Calculated properties

Task: estimate the r²SCAN result for Ag2Na4Rb2SO3 [Pm].
Answer: avg. distance from O to its 4 NNs 2.238 Å and avg. distance from S to its 4 NNs 2.570 Å

Task: estimate the r²SCAN result for ZrMg2SO3 [Cm].
Answer: avg. distance from O to its 4 NNs 2.119 Å and avg. distance from S to its 4 NNs 2.476 Å